Computed values

With HSE06 hybrid DFT, we obtain for O at an interstitial site in amorphous Ga-Zn oxide (Ga:Zn = 2:1 at. ratio) (at a site where it rests at charge 0 as a peroxide ion, with O bonded to Ga at 1.85 Å, Ga at 1.97 Å, and O bonded to Zn at 2.03 Å, Ga at 2.13 Å, Fermi level at the conduction band minimum, against ½O2) (remark: a learned potential made the glass; not checked against measurements, and a related check on crystals missed; one site in one model) a formation energy in charge state 0 of 1.08 eV and a formation energy in charge state -2 of -1.87 eV.

Calculations on an O atom (bonded to 1 In and 2 Ga; 3.28 Å from the defect) at an O vacancy (charge +2; the missing O was bonded to 1 Ga and 3 Zn; nearest metals Zn at 2.1 Å, Zn at 2.1 Å, Ga at 2.1 Å, Zn at 2.3 Å and Ga at 3.1 Å) in am-InGaZnO4 with HSE06 on r2SCAN geometries (remark: such values missed their lab check; a learned potential made the glass) yield a C_Q(¹⁷O) of 4.21 MHz.

With DFT (PBEsol), we obtain for wurtzite AlN with a B cation site fraction of 25% and every dopant column along c fully occupied (stress-free, Al36B12N48 cell, uniform polarization reversal through the layered hexagonal structure) a half of the polarisation reversal 2P_s along the c-axis of 144.3 μC cm⁻².

With r2SCAN+rVV10, we obtain for a free-standing (100) slab of antipolar orthorhombic (Pbca) ZrO2 with 4 cation layers (indexed on a 10.1 × 5.3 × 5.1 Å cell, bare) (remark: not checked against measurements) a d_1,2 (cation layers numbered from the surface, mean of both surfaces) of 2.270 Å and a d_2,3 (cation layers numbered from the surface, mean of both surfaces) of 2.721 Å.

With r2SCAN+rVV10, we obtain for the reaction C3H9OSi* + H* → C3H10OSi at a full inhibitor layer of (dimethylamino)trimethylsilane (bound by SiMe3(NMe2) + H* → SiC3H9* + C2H7N; 2.0 per nm²) on OH/NH-covered β-Si3N4(0001), with 6.0 OH nm⁻² and 6.0 NH nm⁻² (1.50 nm² cell) (remark: this method missed its lab check on layers' densities and losses; the product isn't quite the equation's; the slab has a lower form) a reaction energy to the separated products of 4.35 eV.

With vdW-DF2, we obtain for ZnMe2 adsorbed on bare Cu(111) (coverage 1.14 per nm², reacted: split into ZnCH3 (on Cu) and CH3 (on Cu), 1 Zn-C bond opened) (remark: the same calculation in r2SCAN+rVV10 missed its lab check) an E_ads for reactive adsorption from the gas phase (negative if exothermic) of -0.34 eV.

Calculations on a single Ru adatom at a square-microfacet (A-type) step on Ru(0001) with Al occupying every third site along its edge with transition-state theory on r2SCAN+rVV10 with PBEsol's prefactor (remark: this method missed its lab check on barriers; the slab's magnetism may be an artefact; the added element's arrangement is assumed; the prefactor is assumed, and may be tenfold off) yield a per-path rate constant for interlayer exchange down the step at 25 °C of 210000 s⁻¹, a per-path rate constant for interlayer exchange down the step at 100 °C of 5.9e+06 s⁻¹, a per-path rate constant for interlayer exchange down the step at 250 °C of 2.6e+08 s⁻¹ and a per-path rate constant for interlayer exchange down the step at 400 °C of 2.1e+09 s⁻¹.

Calculations on the etch step (*Si)2(*SiCl)Si• + CH2F2(g) → (*Si)2(*SiCl)SiF + CH2F(g) (the dangling bond taking F from CH2F2) on Si(100)-2×1 with the dangling bond of every dimer atom saturated by one Cl (1.18 nm² cell) with rev-vdW-DF2//r2SCAN+rVV10 (remark: not checked against measurements) yield an energy of adsorption before reaction (negative = favourable) of -0.19 eV, an E(separated products) − E(separated reactants) of -0.43 eV, a reaction energy before product desorption (relative to isolated reactants) of -0.56 eV and an E_des of the gaseous product of 0.13 eV.